Simulation summary

Compound	System	Functional	Average Bader charge of Sr [e]	Average Bader charge of Hf [e]	Average Bader charge of Zr [e]	Average Bader charge of O [e]
antipolar o-Hf0.5Zr0.5O2 (Pbca) with 3.12% Sr cation substitution compensated by 1.56% vacancies on the O sublattice	clamped to the polar phase's (001) plane at +1% biaxial strain, in its own lowest orientation, one quasi-random Zr16Hf15SrO63 cell	r2SCAN+rVV10	1.60	2.73	2.69	-1.36